Simulation summary

hexagonal ScVB4 [P6/mmm] by DFT-PBEsol => elastic constant C33 440.2 GPa, elastic constant C44 247.9 GPa, Poisson's ratio (Voigt–Reuss–Hill average) 0.122, polycrystalline longitudinal elastic wave velocity vl 11.33 km s⁻¹, shear sound speed (polycrystalline) 7.436 km s⁻¹, Debye temperature derived from elastic moduli 1183 K
monoclinic Co2Ni3Al2 [C2/m] by WC => magnetic moment per atom 0.4 Bohr magnetons per atom
monoclinic SrMg3SnN4(010) surface [Cm], 3.4 Å film by DFT (r2SCAN) => surface energy σ 1.4 J/m²
RuNi5Al6 [Cmmm], (010) surface, 6.1 Å film by DFT (r2SCAN) => work function φ 4.9 eV
monoclinic Ga4Al2P3As3 [Pm], neutral aluminum-on-arsenic antisite defect (AlAs) (site 1 of 3), 24-atom cell by DFT (r2SCAN) (remark: doubtful) => total spin moment per cell 0.228 μ_B, largest on-site spin moment 0.040 μ_B
Pt3AgCu4 [Pmm2] by SevenNet-l3i5 (machine-learned potential) => polycrystalline shear modulus in the Voigt-Reuss-Hill approximation 45.18 GPa, polycrystalline Young's modulus (Hill) 124.6 GPa, highest Γ-point phonon frequency of the simulation cell 228.6 cm⁻¹, Poisson's ratio (Voigt–Reuss–Hill average) 0.379, polycrystalline longitudinal elastic wave velocity vl 4.068 km s⁻¹, shear sound speed (polycrystalline) 1.799 km s⁻¹
tetragonal TiV4Pt5(110) surface [P4/mmm], 7.6 Å film by MS1 => density of states within about 0.2 eV of the Fermi energy 1.124 states/eV per atom
rhombohedral ScVCr2O6 [R3], zinc on the chromium site (Zn(Cr)) (site 1 of 2), 1 in 8 by DFT (LDA) (remark: doubtful: it includes the strain energy of another functional's geometry) => ΔE_sub 0.7 eV
orthorhombic ordered Cd0.5Zn0.5S [Pmn2_1] by DFT-PBEsol => enthalpy of formation -0.7 eV/atom
rhombohedral WCo(11-20) surface [R-3m], 4.0 Å film by DFT (r2SCAN) => surface energy σ 2.6 J/m²
triclinic Tl2Se2O5 [P1], neutral oxygen vacancy (VO) (site 2 of 5), 27-atom cell by hybrid DFT (HSE06) => computed largest gap near EF 3.208 eV, computed energy of the lowest unoccupied state relative to the highest occupied state 3.208 eV
cubic K2YO6I(110) surface [Fm-3m], 11.6 Å film by HSE12 => computed band gap Eg 4.0 eV
K2GeF6 [Fm-3m], (110) surface, 5.8 Å film by r²SCAN+D3(BJ) => surface energy σ 0.3 J/m²
L12 TiIr3 [Pm-3m], Mo substituting for Ir, 1 in 24 by hybrid DFT (HSE06) => density of states within about 0.4 eV of the Fermi energy 0.504 states/eV per atom
Pb4CdSTe4 [R-3m], (11-20) surface, 8.8 Å film by HSE12 => EA 3.5 eV
tetragonal NbFeIr2 [P4/mmm], neutral iron-on-iridium antisite defect (FeIr), 32-atom cell, from the pure elements by DFT (r2SCAN) => formation energy E_f 1.0 eV